DFT results

We ran EAM (force field) on Au3Ag [Cmmm, No. 65] and found that its atomic volume is 17 A^3/atom.
We ran r²SCAN+D3(BJ) on AlSCl [P3m1] and found that its atomic volume is 23 A^3/atom.
We ran r2SCAN on Ba4La4SbAs3 [Amm2, No. 38] and found that its atomic volume is 35 A^3/atom.
We ran HSE06 on BaSrSnGeN4 [I-4, No. 82] and found that its atomic volume is 16 A^3/atom.